DFT results

| Formula | Symmetry | Case | Method | Density of states N(E) averaged over approximately EF ± 0.4 eV [states/eV per atom] |
|---|---|---|---|---|
| A15 Mo3Sn | Pm-3n | indium at the tin position, site fraction 1/8 | HSE | 0.454 |